Simulation summary

crystal & system & method & remark & dissolution energy of hexagonal La$_{2}$O$_{3}$ together with H$_{2}$O (displaced host cations form monoclinic HfO$_{2}$) [eV per La] \\
\hline
a free-standing (101) film of 6 cation layers cut from tetragonal (P42/nmc) HfO2 & indexed on a 3.6 × 3.6 × 5.2 Å cell, bare, doped with 1 La for Hf and 1 interstitial H per 45 Å² cell, dopants in the outermost cation layer & one-shot HSE06 on r²SCAN+rVV10 orbitals and geometries & not checked against measurements; the doped film is only metastable & -2.378 \\